First-principles data

bare (111)-oriented Cu, band of the bend of CH bonded to two C (mixed with the skeletal bend at C bonded to two C and N; the 8th highest in wavenumber of 8 such; one mode per cell) at the reacting site after the step aniline → NHPh* + H* (aniline dissociates at a bond to H), 0.9 nm² cell
functional: PBEsol
remark: not checked against measurements; the product may have lower forms
IR intensity per cell with the field normal to the surface: 37 km/mol

clean (2 × 1) Si(001) surface, band of the Si-H stretch of SiH bonded to C and two Si (one mode per cell) at the reacting site after the step SiH2Cl2(g) → SiHCl2* + H* (at the two atoms of one dimer (bare Si and bare C)), 2.4 nm² cell
functional: PBEsol
remark: not checked against measurements; the product may have lower forms; rough, from few k-points
absolute IR intensity A per cell (E ∥ surface, both directions summed): 0.0 km/mol

hydroxylated α-cristobalite SiO2(101) (single silanols, 4.9 OH/nm²), band of the antisymmetric Ru-C stretch of CH bonded to two C and Ru (one mode per cell) at the reacting site after the step O-H* + RuCp2 → O-Ru(C5H5)* + CpH, 1.6 nm² cell
functional: r2SCAN+rVV10
remark: not checked against measurements; the product may have lower forms
IR intensity per cell with the field normal to the surface: 1.5 km/mol

aminated monoclinic HfO2(001), with 3.8 bridging NH2 and 3.8 bridging OH per nm², band of the bend of OH bonded to two Hf (the higher in wavenumber of 2 such; 4 modes per cell), 1.1 nm² cell
functional: PBEsol
remark: not checked against measurements; rough, from few k-points
absolute IR intensity A per cell (E ∥ surface, both directions summed): 500 km/mol

β-Si3N4(0001) with 6.0 NH2 and 6.0 NH per nm², band of the C-H stretch of CH3 bonded to N (the 2nd highest in wavenumber of 3 such; one mode per cell) at the reacting site after the step N-H* + HfCp(NMe2)3 → N-Hf(C5H5)(NMe2)2* + HNMe2, 1.5 nm² cell
functional: rev-vdW-DF2
remark: not checked against measurements; the product may have lower forms
IR intensity per cell with the field normal to the surface: 0.9 km/mol

Ge(100)-(2×1):H,OH (one of each per dimer, OH at the same end of every dimer in a row), band of the O-H stretch of OH bonded to Ge (4 modes per cell) at the reacting site before the step O-H* + HfCl4 → O-HfCl3* + HCl, 1.3 nm² cell
functional: PBEsol
remark: not checked against measurements
IR intensity per cell with the field normal to the surface: 65 km/mol

amorphous InGaZnO4 with 6.9 OH per nm², band of the O-H stretch of hydrogen-bonded OH bonded to In and Zn (one mode per cell), 1.2 nm² cell
functional: r2SCAN+rVV10
remark: not checked against measurements; one small patch, and a learned potential made the glass
IR intensity per cell with the field normal to the surface: 7.8 km/mol

AlN(10-10), with one NH2 on each top Al and one H on each top N, band of the N-C stretch of CH3 bonded to N (mixed with the C-C stretch of CH3 bonded to C; the 2nd highest in wavenumber of 3 such; one mode per cell) at the reacting site after the step N-H* + Hf(NEtMe)4 → N-Hf(NEtMe)3* + HNEtMe, 0.9 nm² cell
functional: PBEsol
remark: not checked against measurements; the product may have lower forms
IR intensity per cell with the field normal to the surface: 2.6 km/mol